Computed values

We ran r2SCAN on an isolated sheet of Pb3ICl5 (remark: doubtful) and found that its IP is 7.21 eV.

When an isolated sheet of ordered InSe0.5S0.5 is calculated with PBEsol (remark: doubtful), the IP is 6.29 eV.